Calculations on recoil-free γ-ray resonance absorption by antimony-121 in Ba<sub>8</sub>Bi<sub>3</sub>SbBr<sub>4</sub> (R-3m) with r²SCAN+rVV10 yield an isomer shift against InSb (Sb) of 1.15 mm/s, a quadrupole coupling (Sb) of -2.60 mm/s, a field gradient Vzz (Sb) of 5.93 ×10²¹ V/m² and a field gradient's asymmetry (Sb) of 0.00.
Calculations on recoil-free γ-ray resonance absorption by antimony-121 in SrCa<sub>2</sub>Sb<sub>2</sub> (P-3m1) with r²SCAN+rVV10 yield an isomer shift against InSb (Sb) of 1.53 mm/s, a quadrupole coupling (Sb) of -0.98 mm/s, a field gradient Vzz (Sb) of 2.25 ×10²¹ V/m² and a field gradient's asymmetry (Sb) of 0.00.
With r2SCAN meta-GGA, we obtain for recoil-free γ-ray resonance absorption by antimony-121 in CaSbF<sub>6</sub> (R-3) an isomer shift against InSb (Sb) of -2.65 mm/s, a quadrupole coupling (Sb) of 0.30 mm/s, a field gradient Vzz (Sb) of -0.69 ×10²¹ V/m² and a field gradient's asymmetry (Sb) of 0.01.
Calculations on recoil-free γ-ray resonance absorption by antimony-121 in Ga<sub>4</sub>GeSb<sub>2</sub>Se (I-42m) with r²SCAN+rVV10 yield an isomer shift against InSb (Sb) of 0.88 mm/s, a quadrupole coupling (Sb) of -1.44 mm/s, a field gradient Vzz (Sb) of 3.30 ×10²¹ V/m² and a field gradient's asymmetry (Sb) of 0.00.
With r²SCAN+rVV10, we obtain for recoil-free γ-ray resonance absorption by antimony-121 in Ba<sub>4</sub>SnSb<sub>4</sub> (P4<sub>2</sub>/nmc) an isomer shift against InSb (Sb) of 0.56 mm/s, a quadrupole coupling (Sb) of -16.21 mm/s, a field gradient Vzz (Sb) of 37.0 ×10²¹ V/m² and a field gradient's asymmetry (Sb) of 0.24.
With r2SCAN meta-GGA, we obtain for the 121Sb Mössbauer spectrum of Sc6SnSb2Se3 (C2/m) an isomer shift against InSb (Sb) of 1.48 mm/s, a quadrupole coupling (Sb) of 0.24 mm/s, a field gradient Vzz (Sb) of -0.54 ×10²¹ V/m² and a field gradient's asymmetry (Sb) of 0.66.
Calculations on the 121Sb Mössbauer spectrum of VMnSb (F-43m) with r2SCAN meta-GGA yield an isomer shift against InSb (Sb) of 2.48 mm/s and a quadrupole coupling (Sb) of 0.00 mm/s.
With r²SCAN+rVV10, we obtain for recoil-free γ-ray resonance absorption by antimony-121 in CuAu-I-type Ga<sub>2</sub>SbAs an isomer shift against InSb (Sb) of 0.97 mm/s, a quadrupole coupling (Sb) of -1.34 mm/s, a field gradient Vzz (Sb) of 3.07 ×10²¹ V/m² and a field gradient's asymmetry (Sb) of 0.00.
With r²SCAN+rVV10, we obtain for the 121Sb Mössbauer spectrum of BaSrMgSbAs (Cmc21) an isomer shift against InSb (Sb) of 1.34 mm/s, a quadrupole coupling (Sb) of 5.97 mm/s, a field gradient Vzz (Sb) of -13.6 ×10²¹ V/m² and a field gradient's asymmetry (Sb) of 0.97.
Calculations on the 121Sb Mössbauer spectrum of Nb4C2SbS (P-6m2) with r2SCAN meta-GGA yield an isomer shift against InSb (Sb) of 0.67 mm/s, a quadrupole coupling (Sb) of 7.01 mm/s, a field gradient Vzz (Sb) of -16.0 ×10²¹ V/m² and a field gradient's asymmetry (Sb) of 0.00.
With r2SCAN meta-GGA, we obtain for recoil-free γ-ray resonance absorption by antimony-121 in Zr<sub>4</sub>InSbN<sub>2</sub> (P-6m2) an isomer shift against InSb (Sb) of 0.84 mm/s, a quadrupole coupling (Sb) of 5.00 mm/s, a field gradient Vzz (Sb) of -11.4 ×10²¹ V/m² and a field gradient's asymmetry (Sb) of 0.00.
Calculations on recoil-free γ-ray resonance absorption by antimony-121 in TlSbP<sub>2</sub>S<sub>6</sub> (P2<sub>1</sub>) with r²SCAN+rVV10 yield an isomer shift against InSb (Sb) of -6.72 mm/s, a quadrupole coupling (Sb) of 6.25 mm/s, a field gradient Vzz (Sb) of -14.3 ×10²¹ V/m² and a field gradient's asymmetry (Sb) of 0.16.
With r²SCAN+rVV10, we obtain for recoil-free γ-ray resonance absorption by antimony-121 in BaSrSn<sub>2</sub>Sb (Imm2) an isomer shift against InSb (Sb) of 0.10 mm/s, a quadrupole coupling (Sb) of -14.93 mm/s, a field gradient Vzz (Sb) of 34.0 ×10²¹ V/m² and a field gradient's asymmetry (Sb) of 0.44.
With r2SCAN meta-GGA, we obtain for the 121Sb Mössbauer spectrum of GaHfSbO6 (P42nm) an isomer shift against InSb (Sb) of 8.40 mm/s, a quadrupole coupling (Sb) of 1.79 mm/s, a field gradient Vzz (Sb) of -4.08 ×10²¹ V/m² and a field gradient's asymmetry (Sb) of 0.24.
With r²SCAN+rVV10, we obtain for recoil-free γ-ray resonance absorption by antimony-121 in CsSrSbSe<sub>4</sub> (P2<sub>1</sub>/m) an isomer shift against InSb (Sb) of 1.85 mm/s, a quadrupole coupling (Sb) of -0.57 mm/s, a field gradient Vzz (Sb) of 1.30 ×10²¹ V/m² and a field gradient's asymmetry (Sb) of 0.88.
Calculations on recoil-free γ-ray resonance absorption by antimony-121 in Sc<sub>3</sub>Au<sub>3</sub>Sb<sub>4</sub> (I-43d) with r2SCAN meta-GGA yield an isomer shift against InSb (Sb) of 0.21 mm/s, a quadrupole coupling (Sb) of 8.23 mm/s, a field gradient Vzz (Sb) of -18.8 ×10²¹ V/m² and a field gradient's asymmetry (Sb) of 0.00.
With r²SCAN+rVV10, we obtain for recoil-free γ-ray resonance absorption by antimony-121 in AgCdSb (F-43m) an isomer shift against InSb (Sb) of -0.93 mm/s and a quadrupole coupling (Sb) of 0.00 mm/s.
Calculations on recoil-free γ-ray resonance absorption by antimony-121 in La<sub>6</sub>GeSb<sub>2</sub>Se<sub>3</sub> (C2/m) with r²SCAN+rVV10 yield an isomer shift against InSb (Sb) of 1.16 mm/s, a quadrupole coupling (Sb) of -0.84 mm/s, a field gradient Vzz (Sb) of 1.91 ×10²¹ V/m² and a field gradient's asymmetry (Sb) of 0.45.
Calculations on recoil-free γ-ray resonance absorption by antimony-121 in MgSb (Pnma) with r²SCAN+rVV10 yield an isomer shift against InSb (Sb) of -0.24 mm/s, a quadrupole coupling (Sb) of -17.17 mm/s, a field gradient Vzz (Sb) of 39.2 ×10²¹ V/m² and a field gradient's asymmetry (Sb) of 0.26.
With r2SCAN meta-GGA, we obtain for recoil-free γ-ray resonance absorption by antimony-121 in NiSnSb (Pmn2<sub>1</sub>) an isomer shift against InSb (Sb) of -0.67 mm/s, a quadrupole coupling (Sb) of 5.62 mm/s, a field gradient Vzz (Sb) of -12.8 ×10²¹ V/m² and a field gradient's asymmetry (Sb) of 0.36.
With r²SCAN+rVV10, we obtain for recoil-free γ-ray resonance absorption by antimony-121 in BaRhBiSb (P4/nmm) an isomer shift against InSb (Sb) of 1.06 mm/s, a quadrupole coupling (Sb) of 1.00 mm/s, a field gradient Vzz (Sb) of -2.27 ×10²¹ V/m² and a field gradient's asymmetry (Sb) of 0.00.
With r²SCAN+rVV10, we obtain for the 121Sb Mössbauer spectrum of BaScSb (P4/nmm) an isomer shift against InSb (Sb) of 1.51 mm/s, a quadrupole coupling (Sb) of -1.68 mm/s, a field gradient Vzz (Sb) of 3.84 ×10²¹ V/m² and a field gradient's asymmetry (Sb) of 0.00.
With r²SCAN+rVV10, we obtain for recoil-free γ-ray resonance absorption by antimony-121 in Na<sub>2</sub>TlSbS<sub>4</sub> (P-42<sub>1</sub>c) an isomer shift against InSb (Sb) of 2.67 mm/s, a quadrupole coupling (Sb) of -0.48 mm/s, a field gradient Vzz (Sb) of 1.10 ×10²¹ V/m² and a field gradient's asymmetry (Sb) of 0.00.
Calculations on recoil-free γ-ray resonance absorption by antimony-121 in Sc<sub>4</sub>AuSbO (Cmcm) with r2SCAN meta-GGA yield an isomer shift against InSb (Sb) of 1.84 mm/s, a quadrupole coupling (Sb) of 2.04 mm/s, a field gradient Vzz (Sb) of -4.65 ×10²¹ V/m² and a field gradient's asymmetry (Sb) of 0.19.